ωB97M-V//ωB97X-D3(BJ) run on the gas-phase oxidative addition Ir(MeCp) + H2O → IrH(MeCp)(OH) (remark: this method missed its lab check on activation energies; strong spin-orbit coupling is left out) finished: activation enthalpy at 298 K (from separated reactants, singlet path) = -52.3 kJ/mol
PBE0-D3(BJ) run on gas-phase reaction ZrMe4 + H2O → ZrMe3(OH) + CH4 (remark: not checked against measurements; the reactants first form a complex; the barrier from the reactants' complex may be much higher) finished: activation enthalpy at 298 K (one step, from separated reactants) = -16.6 kJ/mol, activation entropy at 298 K and 1 bar (one step, from separated reactants) = -144 J/(mol K)
ωB97M-V//PBE0-D3(BJ) run on the gas-phase reaction Sb(SiMe3)3 + H2O → Sb(SiMe3)2(OH) + SiHMe3 (remark: not checked against measurements; the barrier from the reactants' complex may be much higher) finished: activation enthalpy at 298 K (one step, from separated reactants) = 230.8 kJ/mol, Gibbs energy of activation at 298 K and 1 bar (one step, from separated reactants) = 270 kJ/mol, Gibbs energy of activation at 500 K and 1 bar (one step, from separated reactants) = 299 kJ/mol, Gibbs energy of activation at 700 K and 1 bar (one step, from separated reactants) = 328 kJ/mol
PW6B95-D3(BJ)//ωB97X-D3(BJ) run on gas-phase reaction Ga(CH3)3 + N2H4 → Ga(NH2NH)(CH3)2 + CH4 (remark: the same calculation in ωB97M-V missed its lab check on activation energies) finished: activation enthalpy at 298 K (from separated reactants, singlet path) = 64.4 kJ/mol
ωB97M-V//PBE0-D3(BJ) run on gas-phase reaction Sc(Me-amd)3 → Sc(Me-amd)2(CH3) + CH3NCNCH3, Me-amd: N,N'-dimethylacetamidinate (remark: this method missed its lab check on main-group barriers; the saddle lies below the separated products; a bond opens before this saddle, over an unknown barrier) finished: activation enthalpy at 298 K (one step) = 249.2 kJ/mol
ωB97M-V//PBE0-D3(BJ) run on gas-phase reaction AlMe2(iPr) → AlHMe2 + propene (remark: this method missed its lab check) finished: activation enthalpy at 298 K (one step) = 124.8 kJ/mol, Gibbs energy of activation at 298 K and 1 bar (one step) = 133 kJ/mol, Gibbs energy of activation at 500 K and 1 bar (one step) = 136 kJ/mol, Gibbs energy of activation at 700 K and 1 bar (one step) = 139 kJ/mol
CCSD(T)//PBE0-D3(BJ) run on the gas-phase reaction HfCp(NMe2)3 + H2O → Hf(NMe2)3(OH) + CpH (remark: not checked against measurements; the barrier from the reactants' complex may be much higher) finished: activation enthalpy at 298 K (one step, from separated reactants) = 73.1 kJ/mol
CCSD(T)//PBE0-D3(BJ) run on gas-phase reaction SiH3Cl + NH3 → SiH3(NH2) + HCl (remark: not checked against measurements; the barrier from the reactants' complex may be much higher) finished: activation enthalpy at 298 K (one step, from separated reactants) = 61.3 kJ/mol
ωB97M-V//ωB97X-D3(BJ) run on gas-phase reaction BCl3 + HN(CH3)2 → BCl2N(CH3)2 + HCl (remark: this method missed its lab check on activation energies) finished: activation enthalpy at 298 K (from separated reactants, singlet path) = -9.3 kJ/mol
ωB97M(2)//PBE0-D3(BJ) run on the gas-phase reaction AlH(N(CH3)2)2 → AlH2(N(CH3)2) + CH3NCH2 (remark: the same calculation in ωB97M-V missed its lab check on main-group barriers) finished: activation enthalpy at 298 K (one step) = 183.1 kJ/mol
r2SCAN-D4//ωB97X-D3(BJ) (ωB97X-V for some structures) run on gas-phase silylation reaction NiCl2 + Si2H6 → Ni(SiH3)Cl + SiH3Cl (remark: not checked against measurements; the saddle lies below the separated products) finished: activation enthalpy at 298 K (from separated reactants, triplet path) = 16.8 kJ/mol
ωB97M-V//ωB97X-D3(BJ) run on the gas-phase reaction Si(CH3)3(N(CH3)2) + SiF(OSiH3)3 → SiF(CH3)3 + Si(OSiH3)3(N(CH3)2), second reactant: a molecular model of a fluoride; surface modeled: silica (remark: not checked against measurements) finished: activation enthalpy at 298 K (from separated reactants, singlet path) = 64.8 kJ/mol
r2SCAN-D4//PBE0-D3(BJ) run on gas-phase reaction Si(OMe)3(OiPr) → SiH(OMe)3 + Me2CO (remark: not checked against measurements) finished: activation enthalpy at 298 K (one step) = 270.3 kJ/mol
ωB97M-V//ωB97X-D3(BJ) run on gas-phase silylation Ru(Me-amd)2(CO)2 + Si2H6 → Ru(Me-amd)(SiH3)(CO)2 + SiH3N(C(CH3)(NCH3))(CH3), Me-amd: N,N'-dimethylacetamidinate (remark: not checked against measurements) finished: activation enthalpy at 298 K (from separated reactants, singlet path) = 97.9 kJ/mol
PW6B95-D3(BJ)//ωB97X-D3(BJ) run on ligand-exchange pathway from PtCl2(CO)2 + Al(CH3)3 to Pt(CH3)Cl(CO)2 + Al(CH3)2Cl in the gas phase (remark: not checked against measurements) finished: activation enthalpy at 298 K (from separated reactants, singlet path) = -6.1 kJ/mol
ωB97M-V//PBE0-D3(BJ) run on the gas-phase reaction TeCl2 + H2O → TeCl(OH) + HCl (remark: not checked against measurements; the barrier from the reactants' complex may be much higher) finished: activation enthalpy at 298 K (one step, from separated reactants) = 52.5 kJ/mol, Gibbs energy of activation at 298 K and 1 bar (one step, from separated reactants) = 96 kJ/mol, Gibbs energy of activation at 500 K and 1 bar (one step, from separated reactants) = 126 kJ/mol, Gibbs energy of activation at 700 K and 1 bar (one step, from separated reactants) = 156 kJ/mol
r2SCAN-D4//PBE0-D3(BJ) run on gas-phase reaction AlH(CH3)F → AlF + CH4 (remark: the same calculation in ωB97M-V missed its lab check on main-group barriers) finished: activation enthalpy at 298 K (one step) = 312.9 kJ/mol
RPBE//PBE0-D3(BJ) run on gas-phase reaction SiF2(CH3)2 → SiF2CH2 + CH4 (remark: the same calculation in ωB97M-V missed its lab check on main-group barriers) finished: activation enthalpy at 298 K (one step) = 355.4 kJ/mol
ωB97M-V//ωB97X-D3(BJ) run on oxidative addition reaction [Rh(acac)] + H2O → [RhH(acac)(OH)] in the gas phase, acac: acetylacetonate (remark: this method missed its lab check on activation energies; a ground state's spin is unsure) finished: activation enthalpy at 298 K (from separated reactants, triplet path) = 74.8 kJ/mol
PBE0-D3(BJ) run on gas-phase reaction InCl2(OtBu) → InCl2(OH) + Me2C=CH2 (remark: not checked against measurements) finished: activation enthalpy at 298 K (one step) = 222.5 kJ/mol, activation entropy at 298 K and 1 bar (one step) = 17 J/(mol K)
CCSD(T)//PBE0-D3(BJ) run on the gas-phase reaction In(NHtBu)3 → In(NH2)(NHtBu)2 + Me2C=CH2 (remark: not checked against measurements) finished: activation enthalpy at 298 K (one step) = 262.6 kJ/mol
PBE0-D3(BJ) run on gas-phase reaction As(OEt)3 + HF → AsF(OEt)2 + EtOH (remark: not checked against measurements; the barrier from the reactants' complex may be much higher) finished: activation enthalpy at 298 K (one step, from separated reactants) = 40.7 kJ/mol, activation entropy at 298 K and 1 bar (one step, from separated reactants) = -158 J/(mol K)
ωB97M-V//PBE0-D3(BJ) run on the gas-phase reaction Al(CH2CHCH2)(N(CH3)2)2 → Al(N(CH3)2) + CH3N(CH3)CH2CHCH2 (remark: this method missed its lab check on main-group barriers; the saddle lies below the separated products) finished: activation enthalpy at 298 K (one step) = 173.7 kJ/mol
PW6B95-D3(BJ)//ωB97X-D3(BJ) (ωB97X-V for some structures) run on gas-phase insertion reaction of SiF2 with WF6 giving W(SiF3)F5 (remark: the same calculation in ωB97M-V missed its lab check on activation energies) finished: activation enthalpy at 298 K (from separated reactants, singlet path) = 47.8 kJ/mol
CCSD(T)//ωB97M-V run on gas-phase reaction Mo(NMe2)4 + HF → MoF(NMe2)3 + HNMe2 (remark: not checked against measurements; the saddle lies below the separated products; the reactants first form a complex; a lower saddle may have been missed; the barrier from the reactants' complex may be much higher) finished: activation enthalpy at 298 K (one step, from separated reactants) = -39.7 kJ/mol
CCSD(T)//PBE0-D3(BJ) run on gas-phase reaction RuBr3 + SiH4 → RuHBr2 + SiH3Br (remark: not checked against measurements; the program warned about an electronic state; oxidative addition wasn't searched) finished: activation enthalpy at 298 K (one step, from separated reactants) = -17.2 kJ/mol
ωB97M(2)//PBE0-D3(BJ) run on gas-phase reaction InMe2(StBu) → InMe2(SH) + Me2C=CH2 (remark: not checked against measurements) finished: activation enthalpy at 298 K (one step) = 252.3 kJ/mol
ωB97M-V//PBE0-D3(BJ) run on the gas-phase reaction GeCl4 + H2S → GeCl3(SH) + HCl (remark: not checked against measurements; the barrier from the reactants' complex may be much higher) finished: activation enthalpy at 298 K (one step, from separated reactants) = 132.4 kJ/mol, Gibbs energy of activation at 298 K and 1 bar (one step, from separated reactants) = 173 kJ/mol, Gibbs energy of activation at 500 K and 1 bar (one step, from separated reactants) = 201 kJ/mol, Gibbs energy of activation at 700 K and 1 bar (one step, from separated reactants) = 229 kJ/mol
PBE0-D3(BJ)//ωB97X-D3(BJ) run on ligand-exchange pathway from SiH3N(CH3)2 + SiH2I2 to SiH3I + SiH2IN(CH3)2 in the gas phase (remark: not checked against measurements) finished: activation enthalpy at 298 K (from separated reactants, singlet path) = 37.5 kJ/mol
r2SCAN-D4//ωB97X-D3(BJ) run on gas-phase oxidative addition Pt(CH3)2(cod) + CH4 → PtH(CH3)3(cod), cod: 1,5-cyclooctadiene (remark: the same calculation in ωB97M-V missed its lab check on activation energies) finished: activation enthalpy at 298 K (from separated reactants, singlet path) = 196.5 kJ/mol
ωB97M-V//PBE0-D3(BJ) run on the gas-phase reaction Al(N(CH3)2)2(iPr-amd) → AlH(N(CH3)2)(iPr-amd) + CH3NCH2, iPr-amd: N,N'-diisopropylacetamidinate (remark: this method missed its lab check on main-group barriers) finished: activation enthalpy at 298 K (one step) = 216.9 kJ/mol
r2SCAN-D4//ωB97X-D3(BJ) run on gas-phase reaction Si(CH3)3(NHSi(CH3)3) + cyclo[OSiH2OSiH2] → Si(CH3)3(NHSiH2OSiH2OSi(CH3)3), second reactant: a molecular model of a siloxane ring of two Si; surface modeled: silica (remark: not checked against measurements) finished: activation enthalpy at 298 K (from separated reactants, singlet path) = 43.4 kJ/mol